According to HSE06, a substitutional chlorine impurity (Cl_O) in amorphous In-Ga-Zn-O of composition In:Ga:Zn = 1:1:2 (originally four-coordinate O site, 2.04 Å to In, 2.07 Å to Zn, 2.10 Å to Zn, 2.17 Å to In) (remark: a learned potential made the glass; not checked against measurements; one site in one model; includes a lasting rearrangement of the glass) has an O vacancy filling energy relative to ½Cl2 (q = 0 empty, q = +1 filled, E_F at the CBM, negative if exothermic) of -2.22 eV and an O vacancy filling energy relative to ½Cl2 (q = +2 empty, q = +1 filled, E_F at the CBM, negative if exothermic) of -3.55 eV.